formula	symmetry	theory	R at λ = 450 nm [%]	R at λ = 550 nm [%]	R at λ = 633 nm [%]	R at λ = 650 nm [%]
YMo2SiC	Cmcm	r²SCAN	47	51	54	54
La3Au4Ge4	C2/m	r²SCAN	45	47	49	49
Ni2S	C2/c	r²SCAN	50	55	53	52
Ti2CrNi9	P4/mmm	r²SCAN	68	65	65	65
Sr8Cu3In4N5	Immm	r²SCAN	44	43	44	44
CaAl3	R-3m	r²SCAN	65	65	68	68
Pd4AuSn	C2/m	r²SCAN	51	59	62	62
TiVGa2	P4/mmm	r²SCAN	48	48	49	49
Ca2AgGa4Al3	P-4m2	r²SCAN	62	54	54	56
Hf2CuAl	P4/mmm	r²SCAN	51	55	61	60
Y4PdSn3	Pmm2	r²SCAN	41	41	46	47
La6RuGe2	P-62m	r²SCAN	54	54	53	53
LaAl3	P6_3/mmc	r²SCAN	63	63	66	67
TaPd6Pt	I4/mmm	r²SCAN	60	62	66	67
Y2PdIn	P4/mmm	r²SCAN	45	51	50	50
Co2ZnGa	P4/mmm	r²SCAN	49	53	52	52